DFT results

r2SCAN meta-GGA run on RhScB4 [Cmmm, no. 65] finished: volume per atom = 9.4 Å³ per atom
r2SCAN meta-GGA run on Zn2Ni3Ge [P-3m1, no. 164] finished: volume per atom = 11.7 Å³ per atom